Simulation summary

HSE06 hybrid DFT run on 4H-carborundum, V_Si center, 4H polytype, charge -3, spin 1/2, on the quasi-cubic site of Si, about Cs symmetry, nucleus: C with 4 Si at 1.88 to 1.90 Å, 2.99 Å from the atom with the most spin, mean of 2 alike finished: isotropic ¹³C hyperfine coupling constant = 4.48 MHz, ¹³C anisotropic hyperfine parameter b (A∥ = a + 2b) = 1.35 MHz, local spin population from Voronoi analysis = 0.009 electrons, integrated s spin density inside the atomic PAW sphere = 0.001 electrons, local p-channel spin population (PAW-sphere projection) = 0.005 electrons